Calculated properties

RbKAuSb (space group P2_1/m)
functional: r2SCAN
mean Sb-site bond distance (CN = 2): 2.660 angstrom

Be2Sn2P3Sb (space group C2)
functional: HSE06
mean Sb-site bond distance (CN = 2): 2.426 angstrom